r2SCAN predicts that Ca2Au2Hg3 (space group Cmmm) has an enthalpy of formation of -0.57 eV/atom.